First-principles data

initially bare Al(110), then modified (added F: 8.9 per nm²), recoil ejection of F from the surface, kick along the outward normal to the F atom, which has 1 F-Al bond to the surface and is outermost, 0.90 nm² cell at 0 K, one trajectory after a recoil of 8.492 eV by r2SCAN molecular dynamics -> restoring force on the fluorine atom at t = 6.02 fs 4.42 eV/Å, restoring force on the fluorine atom at t = 13.06 fs 3.83 eV/Å, restoring force on the fluorine atom at t = 20.13 fs 3.01 eV/Å, restoring force on the fluorine atom at t = 30.59 fs 1.58 eV/Å, restoring force on the fluorine atom at t = 43.24 fs 0.75 eV/Å, restoring force on the fluorine atom at t = 57.59 fs 0.26 eV/Å